First-principles data

## Mg4CuZn(100) surface (No. 97), 16.4 Å thick film
r²SCAN results
work function: 3.5 eV